When CoCuAl<sub>2</sub> intermetallic (space group #139) is calculated with EAM (force field), the volume per atom is 13.4 Å³ per atom.

We ran SCAN on dimorphite (As<sub>4</sub>S<sub>3</sub>) (+0.5% (001) biaxial strain) and found that its electron band mass is 1.09 m0.